Simulation summary

According to r²SCAN+D3(BJ), a P atom occupying a Se lattice site (P_Se) (site 1 of 3) in Nb2W2S5Se3 [Pm] (1 in 6) has a lattice parameter a of 5.714 Å, a cell length b of 3.298 Å, a unit cell dimension c of 12.41 Å, an average distance from the impurity site to the 3 nearest atoms of 2.437 Å and a relative change in mean atomic volume of -0.876 %.
At the r²SCAN level, a Sb atom occupying a Si lattice site (Sb_Si) in dimagnesium silicide [Pnma] (1 in 16) shows a DOS within ~0.4 eV of EF of 0.151 states/eV per atom.
At the SevenNet-0 (machine-learned potential) level, Ta2TiNb12 [I4/m] shows a ΘD (elastic) of 116.4 K.
According to r²SCAN, the (1 0 0) Pd5Ag4 surface [I4/mmm] (16.8 Å film) has a computed band-gap energy of 0.00 eV.
According to SevenNet-l3i5 (machine-learned potential), TiCoCu2 [Fmmm] has a volume of 12.3 Å3/atom.
At the r²SCAN+SOC level, TaTi4C5 [I4/m] (remark: doubtful: it includes the strain energy of another functional's geometry) shows a formation energy from the elements of -1.04 eV atom⁻¹.
At the LDA level, TiRhAl5 [P4/mmm] shows a DOS within ~0.4 eV of EF of 0.406 states/eV per atom.
According to LDA, Hf2TaSSe5 [Cm] has a DOS within ~0.2 eV of EF of 0.333 states/eV per atom.
According to PBE0, a N atom occupying an O lattice site (N_O) in Rb3WO3F3 [R3] (1 in 9) (remark: doubtful) has a computed largest Eg near the Fermi energy of 2.898 eV.
At the HSE level, the (0 1 0) Cs2Li3At5 surface [C2/m] (4.8 Å film) shows a surface formation energy of 0.08 J/m².
According to GGA-PBEsol, the (100) surface of YAu3Ga2 [C2/m] (15.2 Å film) has a work function Φ of 4.55 eV.
At the GGA-PBEsol level, Sn2AsTe [R-3m] shows a bulk modulus K of 59 GPa.
At the LDA level, a neutral Mg vacancy (V_Mg) (site 1 of 4) in CdMg4ZnO6 [Cm] (36-atom cell) shows a total spin magnetic moment of the cell of 2 μB and a largest on-site spin moment of 0.422 μB.
At the GGA-PBEsol level, La3ScAl4O12 [Im-3m] (remark: doubtful: the cell and its end members may not have kept one structure) shows a mixing energy relative to LaAlO3 and ScAlO3 in the Pm-3m structure of 9.979 meV/atom.
According to WC, V substituting for Ti in L12 TiPd3 [Pm-3m] (1 in 8) has a spin polarisation near the Fermi level of 30.35 % and a largest on-site spin moment of 1.746 μB.
At the SevenNet-0 (machine-learned potential) level, the (11-20) CoNi4Cu3 surface [P3m1] (6.2 Å film) shows a surface formation energy of 1.74 J/m².
According to HSE, the (100) surface of K3OBr [P4/mbm] (10.9 Å film) has a computed band-gap energy of 1.55 eV.
At the r²SCAN+SOC level, the (101) surface of SrRhGa [P4/nmm] (11.2 Å film) shows a DOS within ~0.2 eV of EF of 0.750 states/eV per atom.
According to HSE, the (11-20) CdAlSbSe surface [R3m] (15.2 Å film) has a computed band-gap energy of 1.70 eV.
At the SOGGA level, Ta4Pt [P-1] shows a DOS within ~0.4 eV of EF of 0.756 states/eV per atom.
According to HSE, CaSnS2 [P4/nmm] (remark: doubtful: the k-points may have missed a band edge, or a crossing of bands) has a computed largest Eg near the Fermi energy of 0.880 eV and a computed E_gap (HOMO-LUMO) of 0.880 eV.
At the r²SCAN+SOC level, a Ge atom occupying an Al lattice site (Ge_Al) (site 3 of 3) in Ba2Ag3Al4Sn [C222] (1 in 12) (remark: doubtful: it includes the strain energy of another functional's geometry) shows a ΔE_sub of -0.27 eV.
At the r²SCAN level, Ga4Al2PAs5 [R3] shows a volume of 22.4 Å3/atom.
According to WC, the (11-20) K4HgP2 surface [R-3m] (11.2 Å film) has an ionization potential of 2.01 eV.